First-principles data

| Formula | Theory | Cd-O distance (centre to ligand) [Å] | Intrinsic atomic orbital charge on the central Cd [e] | Bader charge on the central Cd [e] |
|---|---|---|---|---|
| gaseous Cd(OMe)2 | PBE0-D3(BJ) | 1.958 | 1.36 | 1.18 |